Computed values

Formula	Symmetry	System	Method	Result
BeZnAsI	P21/m, No. 11	(001) surface plane	band alignment (HSE06, as a correction to r2SCAN+rVV10)	HSE06 driving force for photocatalytic H₂ evolution at pH 7 0.71 eV; E(O₂/H₂O) − E_V (HSE06, pH 7) 0.26 eV; lower of the HER and OER driving forces at pH 7 for the most stable facet (HSE06) 0.26 eV
SrCdSiSe4	Ama2, No. 40	(110) surface plane, against: water	band alignment (HSE06, as a correction to r2SCAN)	HSE06 driving force for photocatalytic H₂ evolution at pH 7 0.77 eV; E(O₂/H₂O) − E_V (HSE06, pH 7) 1.02 eV; lesser of the available HER and OER overpotentials in neutral water at the HSE06 level 0.77 eV